Relaxed structures from a DFT study of an As vacancy near the interface of pseudomorphic Al0.25Ga0.75As on GaAs(001)

They can include metastable forms and reference structures, such as a clean host or a free molecule. Learned potentials proposed many of the starting structures, and made any amorphous part.

A periodic cell (Al12As95Ga84, charge -1), relaxed in r2SCAN:
191
Lattice="11.3359 0 0 0 11.3359 0 0 0 34.0223" pbc="T T T"
As 1.436 1.402 0.672
As 7.104 1.392 0.676
As 4.267 4.239 0.687
As 9.94 4.225 0.675
As 1.427 7.053 0.666
As 7.1 7.068 0.681
As 4.28 9.905 0.664
As 9.949 9.902 0.684
Ga 0.018 2.812 2.095
Ga 5.686 2.815 2.093
Ga 8.52 5.649 2.09
Ga 2.846 5.656 2.097
Ga 0.021 8.477 2.093
Ga 5.682 8.488 2.094
Ga 2.858 11.322 2.084
Ga 8.521 11.315 2.095
As 4.265 1.404 3.519
As 9.932 1.402 3.522
As 1.427 4.239 3.521
As 7.097 4.238 3.519
As 4.261 7.075 3.521
As 9.931 7.069 3.519
As 1.435 9.906 3.513
As 7.096 9.907 3.521
Ga 2.844 2.823 4.934
Ga 8.513 2.822 4.936
Ga 0.009 5.656 4.938
Ga 5.678 5.657 4.934
Ga 2.845 8.493 4.937
Ga 8.512 8.489 4.935
Ga 0.014 11.321 4.932
Ga 5.678 11.325 4.937
As 1.423 1.41 6.359
As 7.09 1.411 6.361
As 4.256 4.245 6.359
As 9.924 4.244 6.362
As 1.422 7.08 6.36
As 7.09 7.078 6.36
As 4.257 9.914 6.362
As 9.925 9.911 6.358
Ga 0.004 2.828 7.778
Ga 5.671 2.829 7.779
Ga 2.837 5.664 7.778
Ga 8.505 5.663 7.779
Ga 0.003 8.496 7.779
Ga 5.671 8.497 7.779
Ga 2.837 11.332 7.779
Ga 8.506 11.33 7.777
As 4.249 1.417 9.202
As 9.917 1.417 9.201
As 1.415 4.251 9.201
As 7.083 4.251 9.201
As 4.248 7.085 9.201
As 9.916 7.085 9.201
As 1.415 9.919 9.201
As 7.083 9.919 9.201
Ga 5.664 0.002 10.622
Ga 11.332 0.001 10.621
Ga 2.83 2.836 10.622
Ga 8.498 2.835 10.621
Ga 5.664 5.669 10.621
Ga 11.332 5.67 10.622
Ga 2.829 8.503 10.622
Ga 8.497 8.503 10.621
As 1.408 1.423 12.041
As 7.076 1.424 12.043
As 4.242 4.258 12.042
As 9.91 4.257 12.042
As 1.406 7.093 12.044
As 7.075 7.091 12.042
As 4.241 9.925 12.042
As 9.908 9.926 12.04
Ga 2.822 0.007 13.465
Ga 8.491 0.008 13.464
Ga 5.657 2.843 13.465
Ga 11.326 2.841 13.464
Ga 2.823 5.676 13.464
Ga 8.49 5.676 13.465
Ga 5.656 8.509 13.464
Ga 11.321 8.513 13.465
As 4.234 1.431 14.882
As 9.903 1.43 14.883
As 1.402 4.263 14.881
As 7.069 4.264 14.885
As 4.234 7.098 14.884
As 9.9 7.099 14.883
As 1.396 9.935 14.885
As 7.069 9.93 14.881
Ga 5.649 0.013 16.302
Ga 11.318 0.021 16.314
Ga 2.816 2.849 16.309
Ga 8.486 2.848 16.308
Ga 5.65 5.684 16.309
Ga 11.319 5.682 16.302
Ga 2.808 8.514 16.305
Ga 8.479 8.515 16.31
As 1.39 1.45 17.734
As 7.063 1.432 17.718
As 4.229 4.271 17.727
As 9.899 4.274 17.72
As 1.393 7.094 17.725
As 7.056 7.104 17.731
As 4.218 9.943 17.712
As 9.898 9.934 17.722
Ga 2.805 0.021 19.145
Ga 8.48 0.018 19.144
Ga 5.651 2.855 19.143
Ga 5.617 8.523 19.142
Ga 11.306 8.511 19.15
Ga 11.314 2.881 19.166
Ga 2.809 5.683 19.161
Ga 8.485 5.689 19.151
As 7.042 9.935 20.541
As 4.22 1.448 20.561
As 9.898 1.445 20.555
As 1.377 4.311 20.613
As 7.062 4.272 20.561
As 4.206 7.113 20.581
As 9.893 7.1 20.576
As 1.395 9.931 20.554
Al 5.655 0.035 21.965
Ga 2.819 2.878 21.997
Ga 8.488 2.863 21.988
Al 5.635 5.686 21.982
Ga 2.743 8.489 22.026
Ga 8.45 8.517 21.977
Al 11.279 11.316 21.964
Al 11.332 5.776 22.082
As 1.364 1.416 23.389
As 7.048 1.456 23.391
As 4.201 4.316 23.424
As 9.918 4.261 23.403
As 7.051 7.084 23.401
As 4.262 9.89 23.378
As 9.85 9.931 23.353
As 1.295 7.273 23.573
Ga 3.061 0.216 24.63
Ga 8.506 0.042 24.782
Ga 5.661 2.895 24.808
Ga 8.49 5.669 24.82
Ga 2.785 5.783 24.845
Ga 11.3 2.829 24.862
Ga 5.656 8.482 24.872
Ga 11.26 8.922 25.16
As 10.059 1.248 26.246
As 7.09 4.248 26.243
As 1.418 4.26 26.223
As 9.907 7.08 26.198
As 7.12 9.913 26.216
As 4.288 1.445 26.273
As 4.12 7.235 26.307
Al 0.35 10.664 27.208
Ga 8.593 2.759 27.602
Al 0.003 5.699 27.624
Al 5.604 5.705 27.613
Ga 2.583 8.943 27.593
Ga 2.764 2.796 27.673
Ga 8.506 8.44 27.65
Al 5.707 11.292 27.652
As 1.354 1.201 28.879
As 10.026 9.861 28.945
As 7.129 1.399 29.025
As 4.25 4.221 29.026
As 9.96 4.221 29.023
As 1.46 7.126 28.993
As 7.072 7.037 29.054
As 4.31 9.908 29.087
Ga 2.857 0.012 30.416
Ga 0.055 2.727 30.353
Ga 5.691 2.813 30.44
Ga 8.523 5.621 30.441
Ga 2.842 5.673 30.418
Ga 0.011 8.445 30.441
Ga 8.601 11.304 30.377
Ga 5.706 8.479 30.477
As 9.959 1.39 31.849
As 1.433 4.201 31.814
As 1.439 9.899 31.848
As 7.162 9.907 31.846
As 4.269 1.406 31.869
As 7.101 4.224 31.874
As 9.931 7.045 31.874
As 4.263 7.064 31.875
Al 5.708 11.313 33.25
Ga 2.855 2.829 33.27
Ga 8.528 2.8 33.268
Al 0.024 5.617 33.252
Al 5.682 5.65 33.281
Ga 2.842 8.49 33.274
Ga 8.534 8.48 33.286
Al 0.032 11.307 33.266

A periodic cell (Al12As95Ga84, charge -1), relaxed in r2SCAN:
191
Lattice="11.3359 0 0 0 11.3359 0 0 0 34.0223" pbc="T T T"
As 7.114 1.442 0.69
As 1.445 1.456 0.676
As 4.282 4.289 0.69
As 9.951 4.281 0.683
As 1.444 7.11 0.685
As 7.111 7.113 0.681
As 4.285 9.949 0.682
As 9.954 9.951 0.689
Ga 2.857 0.027 2.095
Ga 8.525 0.019 2.108
Ga 0.02 2.855 2.104
Ga 5.688 2.855 2.104
Ga 2.853 5.692 2.108
Ga 8.522 5.689 2.101
Ga 0.025 8.524 2.105
Ga 5.689 8.522 2.103
As 4.27 1.435 3.527
As 9.939 1.435 3.529
As 1.434 4.269 3.529
As 7.103 4.27 3.527
As 4.27 7.104 3.529
As 9.938 7.103 3.526
As 1.439 9.942 3.524
As 7.102 9.937 3.529
Ga 0.012 0.01 4.946
Ga 5.677 0.01 4.946
Ga 2.843 2.844 4.946
Ga 8.512 2.844 4.946
Ga 0.009 5.678 4.946
Ga 5.678 5.678 4.946
Ga 2.845 8.515 4.945
Ga 8.512 8.511 4.945
As 1.425 1.424 6.368
As 7.092 1.424 6.367
As 4.258 4.258 6.368
As 9.926 4.258 6.367
As 1.424 7.093 6.366
As 7.093 7.092 6.367
As 4.259 9.927 6.369
As 9.927 9.926 6.367
Ga 5.666 2.832 7.789
Ga 11.335 2.833 7.787
Ga 2.832 5.666 7.787
Ga 8.501 5.666 7.788
Ga 5.667 8.5 7.787
Ga 11.335 8.5 7.788
Ga 2.833 11.334 7.789
Ga 8.5 11.334 7.788
As 4.247 1.412 9.209
As 9.915 1.413 9.207
As 1.413 4.246 9.208
As 7.081 4.247 9.207
As 4.248 7.08 9.207
As 9.915 7.08 9.208
As 1.413 9.914 9.208
As 7.08 9.914 9.209
Ga 2.821 2.819 10.632
Ga 8.49 2.821 10.63
Ga 5.656 5.655 10.629
Ga 11.323 5.654 10.63
Ga 2.822 8.488 10.629
Ga 8.489 8.488 10.63
Ga 5.654 11.322 10.632
Ga 11.323 11.323 10.629
As 7.07 1.401 12.046
As 4.237 4.235 12.046
As 9.904 4.235 12.05
As 1.403 7.068 12.046
As 7.07 7.068 12.05
As 9.903 9.904 12.045
As 1.4 1.398 12.051
As 4.233 9.901 12.051
Ga 5.645 2.81 13.47
Ga 11.312 2.809 13.475
Ga 2.811 5.643 13.47
Ga 8.478 5.643 13.476
Ga 5.644 8.476 13.475
Ga 11.312 8.478 13.467
Ga 2.805 11.305 13.479
Ga 8.478 11.312 13.47
As 4.225 1.389 14.882
As 9.89 1.389 14.89
As 1.394 4.223 14.887
As 7.058 4.222 14.891
As 4.223 7.055 14.89
As 9.897 7.062 14.886
As 1.382 9.883 14.896
As 7.06 9.893 14.887
Ga 2.801 2.793 16.312
Ga 8.466 2.796 16.32
Ga 5.631 5.63 16.317
Ga 11.308 5.638 16.309
Ga 2.794 8.455 16.322
Ga 8.473 8.471 16.312
Ga 5.631 11.301 16.309
Ga 11.29 11.297 16.321
As 1.383 1.37 17.72
As 7.038 1.378 17.732
As 4.218 4.201 17.731
As 9.891 4.219 17.716
As 1.385 7.028 17.747
As 7.05 7.052 17.717
As 4.206 9.887 17.716
As 9.866 9.887 17.747
Ga 11.3 2.789 19.137
Ga 8.463 5.627 19.137
Ga 5.618 8.464 19.132
Ga 5.619 2.781 19.174
Ga 2.791 5.581 19.18
Ga 11.302 8.467 19.155
Ga 2.786 11.286 19.162
Ga 8.424 11.293 19.183
As 9.868 1.395 20.548
As 4.232 7.022 20.541
As 9.872 7.043 20.549
As 4.192 1.363 20.594
As 1.393 4.129 20.605
As 7.054 4.207 20.56
As 1.381 9.871 20.579
As 6.961 9.89 20.596
Al 11.293 5.595 21.944
Ga 8.42 8.457 21.947
Ga 8.455 2.791 22
Al 5.632 5.609 21.987
Ga 2.829 8.422 21.973
Al 11.286 11.333 21.974
Ga 2.778 2.685 22.119
Al 5.527 11.284 22.09
As 1.38 6.998 23.322
As 9.827 9.897 23.296
As 7.023 1.39 23.417
As 4.231 4.2 23.42
As 9.899 4.211 23.395
As 7.052 7.04 23.389
As 4.064 9.853 23.529
As 1.387 1.188 23.562
Ga 0.175 8.714 24.643
Ga 0.023 2.795 24.786
Ga 2.817 5.666 24.795
Ga 8.562 5.717 24.813
Ga 5.632 8.467 24.797
Ga 8.473 11.291 24.779
Ga 5.61 2.776 24.896
Ga 2.066 10.387 25.114
As 4.122 1.272 26.117
As 10.052 7.22 26.121
As 9.945 1.37 26.197
As 1.423 4.237 26.218
As 7.105 4.281 26.202
As 4.177 7.145 26.239
As 7.054 9.917 26.217
Ga 2.781 8.914 27.454
Al 5.657 0.1 27.585
Ga 2.941 2.817 27.555
Ga 8.54 2.868 27.634
Al 5.672 5.718 27.616
Al 0.056 5.76 27.573
Ga 8.551 8.523 27.56
Al 0.066 0.078 27.691
As 1.492 7.239 28.922
As 7.12 1.451 29.032
As 4.277 4.285 29.025
As 9.98 4.316 29.005
As 7.129 7.12 29.014
As 9.979 9.931 29.007
As 1.499 1.472 29.053
As 4.326 9.991 29.057
Ga 8.554 0.05 30.431
Ga 0.038 2.894 30.44
Ga 5.699 2.876 30.443
Ga 8.535 5.698 30.434
Ga 2.868 5.769 30.373
Ga 0.054 8.512 30.43
Ga 5.719 8.54 30.439
Ga 2.894 0.028 30.47
As 1.467 4.327 31.839
As 4.29 1.464 31.888
As 9.964 1.461 31.865
As 7.12 4.286 31.87
As 4.288 7.126 31.859
As 9.953 7.117 31.863
As 1.447 9.948 31.872
As 7.142 9.956 31.864
Al 0.034 0.032 33.281
Al 5.709 0.031 33.279
Ga 2.864 2.891 33.275
Ga 8.531 2.864 33.285
Al 0.03 5.699 33.275
Al 5.694 5.701 33.276
Ga 2.865 8.532 33.282
Ga 8.541 8.533 33.286

A periodic cell (Al12As95Ga84, charge -1), relaxed in r2SCAN:
191
Lattice="11.3359 0 0 0 11.3359 0 0 0 34.0223" pbc="T T T"
As 1.435 1.396 0.671
As 7.102 1.393 0.662
As 4.267 4.232 0.671
As 9.942 4.233 0.662
As 1.426 7.052 0.661
As 7.103 7.068 0.671
As 4.283 9.91 0.661
As 9.939 9.9 0.671
Ga 0.018 2.818 2.088
Ga 5.686 2.814 2.086
Ga 8.521 5.649 2.086
Ga 2.847 5.651 2.09
Ga 0.013 8.476 2.087
Ga 5.684 8.488 2.09
Ga 2.858 11.322 2.087
Ga 8.517 11.317 2.088
As 4.264 1.406 3.516
As 9.93 1.405 3.511
As 1.426 4.24 3.517
As 7.096 4.239 3.511
As 4.261 7.074 3.512
As 9.929 7.071 3.516
As 1.43 9.904 3.506
As 7.095 9.909 3.517
Ga 2.843 2.825 4.935
Ga 8.511 2.824 4.933
Ga 0.008 5.658 4.937
Ga 5.677 5.658 4.932
Ga 2.842 8.493 4.933
Ga 8.51 8.492 4.935
Ga 0.011 11.324 4.929
Ga 5.677 11.327 4.937
As 1.419 1.412 6.356
As 7.089 1.414 6.358
As 4.254 4.249 6.357
As 9.921 4.247 6.358
As 1.42 7.082 6.358
As 7.087 7.081 6.357
As 4.253 9.915 6.357
As 9.923 9.916 6.356
Ga 0.001 2.832 7.78
Ga 5.669 2.833 7.78
Ga 2.835 5.667 7.78
Ga 8.502 5.666 7.78
Ga 0.001 8.501 7.78
Ga 5.668 8.5 7.78
Ga 2.834 11.334 7.78
Ga 8.504 11.334 7.78
As 4.246 1.422 9.201
As 9.914 1.422 9.201
As 1.411 4.256 9.201
As 7.08 4.255 9.201
As 4.245 7.09 9.202
As 9.914 7.09 9.201
As 1.411 9.924 9.201
As 7.079 9.924 9.201
Ga 5.66 0.007 10.627
Ga 11.329 0.007 10.626
Ga 2.827 2.841 10.625
Ga 8.495 2.841 10.626
Ga 5.661 5.675 10.626
Ga 11.329 5.676 10.627
Ga 2.826 8.509 10.628
Ga 8.495 8.508 10.625
As 1.404 1.43 12.044
As 7.071 1.43 12.046
As 4.238 4.263 12.044
As 9.905 4.264 12.046
As 1.403 7.099 12.048
As 7.072 7.097 12.044
As 4.236 9.933 12.048
As 9.905 9.932 12.044
Ga 2.815 0.016 13.475
Ga 8.486 0.014 13.471
Ga 5.653 2.85 13.473
Ga 11.321 2.849 13.471
Ga 2.82 5.682 13.471
Ga 8.486 5.683 13.473
Ga 5.653 8.515 13.471
Ga 11.319 8.52 13.475
As 4.228 1.44 14.89
As 9.898 1.438 14.887
As 1.398 4.271 14.887
As 7.064 4.272 14.893
As 4.231 7.105 14.889
As 9.895 7.107 14.89
As 1.39 9.945 14.895
As 7.065 9.938 14.887
Ga 5.643 0.019 16.312
Ga 11.305 0.03 16.328
Ga 2.81 2.858 16.322
Ga 8.481 2.854 16.318
Ga 5.644 5.691 16.322
Ga 11.316 5.693 16.312
Ga 2.811 8.525 16.314
Ga 8.477 8.525 16.322
As 7.055 1.438 17.727
As 1.386 1.453 17.742
As 4.219 4.284 17.74
As 9.897 4.28 17.727
As 1.388 7.114 17.727
As 7.051 7.116 17.74
As 4.222 9.947 17.728
As 9.882 9.949 17.742
Ga 2.797 0.021 19.16
Ga 8.449 0.023 19.177
Ga 5.636 2.853 19.153
Ga 11.312 2.886 19.177
Ga 2.8 5.708 19.171
Ga 8.482 5.699 19.153
Ga 5.627 8.535 19.172
Ga 11.315 8.539 19.16
As 4.213 1.442 20.567
As 9.894 1.441 20.562
As 1.382 4.32 20.609
As 7.054 4.281 20.555
As 4.193 7.142 20.598
As 9.894 7.123 20.567
As 1.396 9.94 20.586
As 7.015 9.953 20.609
Al 11.308 0.028 22.001
Ga 2.796 2.853 21.996
Ga 8.475 2.86 21.969
Al 5.63 5.705 21.968
Ga 8.483 8.539 21.996
Al 5.549 0.006 22.054
Al 11.329 5.786 22.054
Ga 2.788 8.547 22.089
As 1.416 1.416 23.405
As 7.038 1.446 23.364
As 4.222 4.292 23.386
As 9.889 4.298 23.364
As 7.043 7.114 23.386
As 9.919 9.919 23.406
As 1.312 7.253 23.565
As 4.082 10.024 23.565
Ga 8.488 0.03 24.741
Ga 11.305 2.847 24.74
Ga 5.653 2.866 24.795
Ga 2.752 5.689 24.781
Ga 8.47 5.682 24.795
Ga 5.646 8.583 24.781
Ga 2.516 0.013 25.217
Ga 11.323 8.819 25.218
As 10.015 1.32 26.151
As 4.283 1.453 26.202
As 1.42 4.21 26.207
As 7.132 4.203 26.204
As 4.29 7.045 26.166
As 9.882 7.053 26.202
As 7.125 9.915 26.207
Al 0.398 10.937 26.912
Al 5.707 0.022 27.563
Ga 8.59 2.745 27.595
Ga 2.851 2.789 27.645
Al 5.717 5.618 27.623
Al 11.313 5.628 27.563
Ga 8.546 8.485 27.645
Ga 3.085 8.249 27.852
As 1.375 1.23 28.837
As 10.105 9.961 28.837
As 7.132 1.38 29.025
As 4.274 4.232 29.038
As 9.956 4.203 29.025
As 1.388 7.03 29.042
As 7.103 7.061 29.038
As 4.305 9.947 29.041
Ga 0.052 2.703 30.337
Ga 8.632 11.283 30.338
Ga 2.801 0.014 30.401
Ga 5.705 2.805 30.434
Ga 8.53 5.63 30.434
Ga 11.321 8.535 30.401
Ga 2.866 5.623 30.464
Ga 5.711 8.469 30.464
As 4.268 1.386 31.839
As 9.955 1.38 31.841
As 1.422 4.173 31.818
As 9.949 7.067 31.839
As 7.162 9.913 31.818
As 7.109 4.227 31.865
As 4.263 7.072 31.875
As 1.437 9.898 31.852
Al 0.025 5.627 33.236
Al 5.708 11.31 33.236
Ga 2.86 2.806 33.264
Ga 8.534 2.802 33.259
Al 5.689 5.646 33.275
Ga 2.844 8.491 33.282
Ga 8.528 8.475 33.264
Al 0.024 11.311 33.267

A periodic cell (Al12As95Ga84, net moment 1 μB), relaxed in r2SCAN:
191
Lattice="11.3359 0 0 0 11.3359 0 0 0 34.0223" pbc="T T T"
As 1.42 1.397 0.68
As 7.087 1.389 0.678
As 4.253 4.233 0.685
As 9.927 4.226 0.68
As 1.413 7.046 0.669
As 7.085 7.064 0.686
As 4.263 9.902 0.674
As 9.928 9.899 0.685
Ga 0.005 2.812 2.105
Ga 5.673 2.813 2.1
Ga 8.508 5.648 2.101
Ga 2.835 5.651 2.104
Ga 0.005 8.473 2.098
Ga 5.67 8.486 2.105
Ga 2.843 11.319 2.098
Ga 8.507 11.315 2.104
As 4.254 1.401 3.522
As 9.921 1.4 3.524
As 1.417 4.236 3.525
As 7.086 4.235 3.521
As 4.251 7.071 3.523
As 9.921 7.067 3.523
As 1.421 9.901 3.515
As 7.086 9.905 3.525
Ga 2.837 2.822 4.941
Ga 8.504 2.822 4.941
Ga 0.002 5.655 4.944
Ga 5.67 5.655 4.94
Ga 2.836 8.491 4.941
Ga 8.504 8.489 4.941
Ga 0.004 11.32 4.938
Ga 5.67 11.324 4.943
As 1.416 1.407 6.36
As 7.084 1.409 6.363
As 4.25 4.243 6.361
As 9.918 4.242 6.363
As 1.416 7.077 6.362
As 7.084 7.076 6.362
As 4.25 9.911 6.363
As 9.919 9.91 6.361
Ga 0 2.828 7.78
Ga 5.668 2.829 7.781
Ga 2.834 5.663 7.781
Ga 8.502 5.663 7.781
Ga 0 8.496 7.781
Ga 5.668 8.497 7.781
Ga 2.834 11.331 7.781
Ga 8.503 11.331 7.78
As 4.248 1.416 9.201
As 9.916 1.416 9.201
As 1.414 4.25 9.201
As 7.082 4.25 9.202
As 4.247 7.084 9.202
As 9.916 7.084 9.202
As 1.414 9.918 9.201
As 7.082 9.918 9.201
Ga 5.666 0.003 10.621
Ga 11.334 0.002 10.62
Ga 2.832 2.836 10.621
Ga 8.5 2.836 10.621
Ga 5.666 5.67 10.62
Ga 11.334 5.671 10.621
Ga 2.831 8.504 10.621
Ga 8.499 8.504 10.621
As 1.412 1.423 12.04
As 7.079 1.424 12.042
As 4.246 4.258 12.041
As 9.913 4.258 12.041
As 1.411 7.093 12.043
As 7.079 7.091 12.041
As 4.245 9.926 12.041
As 9.913 9.926 12.041
Ga 2.829 0.01 13.461
Ga 8.498 0.01 13.46
Ga 5.664 2.845 13.461
Ga 11.332 2.843 13.459
Ga 2.83 5.678 13.46
Ga 8.497 5.678 13.461
Ga 5.662 8.511 13.459
Ga 11.33 8.514 13.463
As 4.242 1.432 14.881
As 9.912 1.432 14.88
As 1.41 4.264 14.878
As 7.078 4.265 14.884
As 4.244 7.099 14.881
As 9.909 7.1 14.882
As 1.408 9.936 14.885
As 7.077 9.931 14.878
Ga 5.661 0.015 16.295
Ga 11.329 0.024 16.305
Ga 2.827 2.852 16.301
Ga 8.498 2.851 16.302
Ga 5.662 5.687 16.302
Ga 11.33 5.684 16.295
Ga 2.825 8.517 16.301
Ga 8.491 8.518 16.303
As 7.076 1.433 17.715
As 1.402 1.452 17.73
As 4.241 4.274 17.721
As 9.913 4.277 17.72
As 1.406 7.098 17.719
As 7.071 7.106 17.728
As 4.241 9.942 17.715
As 9.911 9.938 17.717
Ga 2.821 0.023 19.131
Ga 8.496 0.023 19.134
Ga 5.665 2.858 19.13
Ga 2.825 5.69 19.145
Ga 8.499 5.693 19.142
Ga 5.647 8.527 19.144
Ga 11.322 8.516 19.136
Ga 11.329 2.882 19.158
As 4.236 1.447 20.549
As 1.408 9.936 20.547
As 9.911 1.447 20.555
As 1.394 4.319 20.602
As 7.077 4.276 20.555
As 4.225 7.115 20.574
As 9.913 7.106 20.572
As 7.082 9.936 20.556
Al 5.672 0.037 21.949
Ga 2.839 2.885 21.968
Ga 8.501 2.868 21.975
Al 5.656 5.692 21.969
Ga 2.766 8.498 22
Ga 8.498 8.52 21.994
Al 11.302 11.326 21.954
Al 0.006 5.772 22.064
As 1.375 1.438 23.367
As 7.063 1.455 23.379
As 4.225 4.308 23.403
As 9.928 4.27 23.399
As 7.072 7.093 23.395
As 4.273 9.895 23.366
As 9.908 9.943 23.398
As 1.335 7.259 23.555
Ga 3.073 0.241 24.582
Ga 8.494 0.034 24.775
Ga 11.315 2.842 24.843
Ga 5.68 2.897 24.793
Ga 2.799 5.745 24.818
Ga 8.514 5.692 24.81
Ga 5.673 8.494 24.85
Ga 0.018 8.86 25.145
As 10.006 1.302 26.223
As 1.419 4.261 26.22
As 7.108 4.258 26.231
As 9.93 7.108 26.22
As 7.114 9.916 26.216
As 4.288 1.451 26.253
As 4.172 7.171 26.261
Al 0.187 10.884 27.312
Ga 8.555 2.774 27.623
Al 5.626 5.676 27.624
Al 11.327 5.678 27.627
Ga 2.67 8.712 27.603
Al 5.691 11.299 27.635
Ga 2.777 2.803 27.653
Ga 8.492 8.452 27.655
As 1.368 1.226 28.892
As 7.1 1.396 29.031
As 4.242 4.218 29.03
As 9.94 4.221 29.029
As 1.423 7.092 29.024
As 9.976 9.874 28.983
As 7.066 7.04 29.053
As 4.269 9.91 29.055
Ga 0.018 2.727 30.371
Ga 2.838 5.653 30.442
Ga 2.835 11.328 30.432
Ga 8.551 11.309 30.411
Ga 5.673 2.811 30.454
Ga 8.508 5.626 30.456
Ga 5.674 8.47 30.468
Ga 11.331 8.461 30.458
As 1.414 4.187 31.818
As 7.119 9.898 31.85
As 4.249 1.397 31.866
As 9.935 1.384 31.859
As 7.087 4.223 31.877
As 9.917 7.05 31.877
As 4.247 7.061 31.878
As 1.423 9.896 31.861
Ga 2.838 2.818 33.282
Ga 8.512 2.803 33.284
Al 0.008 5.614 33.259
Al 5.67 5.646 33.289
Ga 2.83 8.484 33.291
Ga 8.51 8.477 33.294
Al 0.013 11.306 33.281
Al 5.682 11.31 33.264

A periodic cell (Al12As95Ga84, net moment 1 μB), relaxed in r2SCAN:
191
Lattice="11.3359 0 0 0 11.3359 0 0 0 34.0223" pbc="T T T"
As 1.436 1.408 0.685
As 7.11 1.409 0.68
As 9.947 4.249 0.677
As 4.271 4.251 0.686
As 1.434 7.073 0.674
As 7.102 7.083 0.685
As 4.289 9.923 0.669
As 9.939 9.916 0.68
Ga 0.021 2.829 2.104
Ga 5.688 2.828 2.1
Ga 2.85 5.666 2.105
Ga 8.522 5.663 2.1
Ga 0.017 8.493 2.097
Ga 5.685 8.501 2.104
Ga 2.862 11.331 2.098
Ga 8.523 11.33 2.105
As 4.269 1.415 3.523
As 9.936 1.415 3.523
As 7.1 4.25 3.52
As 1.431 4.25 3.525
As 4.265 7.085 3.523
As 9.935 7.082 3.522
As 1.435 9.915 3.515
As 7.099 9.919 3.524
Ga 2.847 2.832 4.941
Ga 8.514 2.832 4.941
Ga 0.012 5.666 4.943
Ga 5.68 5.666 4.94
Ga 2.845 8.5 4.941
Ga 8.514 8.499 4.941
Ga 0.016 11.332 4.938
Ga 5.681 11.334 4.943
As 1.426 1.417 6.361
As 7.094 1.419 6.362
As 4.26 4.252 6.361
As 9.927 4.252 6.362
As 1.425 7.086 6.362
As 7.093 7.086 6.361
As 4.259 9.92 6.362
As 9.929 9.92 6.36
Ga 2.84 0.001 7.781
Ga 8.508 0 7.78
Ga 0.005 2.833 7.78
Ga 5.673 2.835 7.781
Ga 2.839 5.669 7.781
Ga 8.507 5.668 7.781
Ga 0.005 8.502 7.781
Ga 5.673 8.502 7.78
As 4.252 1.421 9.202
As 9.92 1.42 9.201
As 1.418 4.254 9.201
As 7.086 4.255 9.202
As 4.252 7.089 9.202
As 9.92 7.088 9.201
As 1.418 9.923 9.201
As 7.086 9.922 9.201
Ga 5.666 0.003 10.621
Ga 11.334 0.003 10.62
Ga 2.832 2.837 10.621
Ga 8.5 2.837 10.62
Ga 5.666 5.671 10.62
Ga 11.334 5.671 10.621
Ga 2.832 8.506 10.621
Ga 8.5 8.505 10.621
As 1.41 1.423 12.041
As 7.079 1.423 12.041
As 4.245 4.257 12.041
As 9.912 4.257 12.042
As 1.411 7.091 12.041
As 7.079 7.091 12.041
As 4.243 9.926 12.043
As 9.914 9.925 12.04
Ga 2.822 0.007 13.463
Ga 8.493 0.005 13.459
Ga 5.659 2.84 13.461
Ga 11.327 2.839 13.46
Ga 2.826 5.674 13.459
Ga 8.492 5.673 13.461
Ga 5.658 8.507 13.46
Ga 11.327 8.508 13.461
As 4.237 1.428 14.882
As 9.905 1.425 14.88
As 1.405 4.259 14.878
As 7.071 4.259 14.883
As 4.237 7.093 14.881
As 9.904 7.094 14.881
As 1.401 9.928 14.886
As 7.073 9.926 14.878
Ga 5.653 0.007 16.295
Ga 11.312 0.008 16.305
Ga 2.818 2.846 16.303
Ga 8.485 2.838 16.302
Ga 5.65 5.675 16.302
Ga 11.321 5.675 16.294
Ga 2.82 8.511 16.301
Ga 8.484 8.51 16.301
As 1.398 1.426 17.718
As 7.06 1.424 17.72
As 4.23 4.265 17.728
As 9.903 4.261 17.715
As 1.395 7.096 17.715
As 7.062 7.096 17.721
As 4.239 9.93 17.719
As 9.885 9.934 17.729
Ga 2.821 0.015 19.136
Ga 5.643 2.837 19.142
Ga 11.313 2.841 19.134
Ga 2.81 5.689 19.144
Ga 8.478 5.672 19.13
Ga 5.647 8.511 19.146
Ga 11.313 8.516 19.13
Ga 8.455 0.007 19.158
As 9.89 7.101 20.549
As 1.401 9.928 20.547
As 4.23 1.424 20.572
As 9.889 1.425 20.555
As 1.4 4.255 20.556
As 7.061 4.259 20.554
As 4.221 7.112 20.574
As 7.018 9.942 20.603
Al 0.011 0.034 21.954
Ga 2.817 2.839 21.993
Ga 8.469 2.836 21.975
Al 5.644 5.681 21.969
Al 11.3 5.665 21.95
Ga 8.453 8.498 21.969
Ga 2.838 8.57 22.001
Al 5.564 11.331 22.064
As 1.393 1.429 23.398
As 7.067 1.409 23.399
As 4.244 4.264 23.395
As 9.881 4.274 23.379
As 1.441 7.064 23.367
As 7.029 7.111 23.403
As 9.9 9.961 23.37
As 4.077 10.001 23.555
Ga 11.099 8.265 24.588
Ga 8.495 0.021 24.843
Ga 5.645 2.822 24.809
Ga 11.301 2.842 24.775
Ga 2.842 5.661 24.849
Ga 8.439 5.657 24.794
Ga 5.592 8.537 24.817
Ga 2.479 11.32 25.144
As 10.034 1.331 26.223
As 4.229 1.408 26.221
As 1.419 4.222 26.216
As 7.079 4.228 26.231
As 7.075 9.917 26.22
As 9.885 7.048 26.254
As 4.168 7.162 26.26
Al 0.452 11.15 27.31
Al 5.658 0.008 27.627
Ga 8.561 2.78 27.623
Al 0.037 5.644 27.635
Al 5.661 5.709 27.624
Ga 2.624 8.658 27.598
Ga 2.883 2.844 27.656
Ga 8.533 8.559 27.654
As 10.11 9.969 28.892
As 1.461 1.359 28.983
As 7.114 1.396 29.029
As 9.939 4.235 29.031
As 7.117 7.094 29.03
As 4.241 9.912 29.02
As 4.295 4.271 29.053
As 1.424 7.066 29.055
Ga 0.026 2.784 30.411
Ga 0.007 8.502 30.431
Ga 5.681 8.498 30.44
Ga 8.608 11.318 30.37
Ga 2.874 0.004 30.457
Ga 5.709 2.827 30.456
Ga 2.865 5.662 30.467
Ga 8.524 5.663 30.454
As 1.437 4.216 31.849
As 7.148 9.922 31.817
As 4.285 1.418 31.876
As 9.951 1.401 31.858
As 7.113 4.248 31.877
As 4.274 7.089 31.878
As 9.939 7.087 31.866
As 1.44 9.913 31.861
Ga 2.858 2.826 33.293
Ga 8.532 2.824 33.284
Al 0.026 5.654 33.264
Al 5.689 5.666 33.289
Ga 2.852 8.506 33.291
Ga 8.517 8.498 33.282
Al 0.029 11.323 33.281
Al 5.721 11.327 33.258
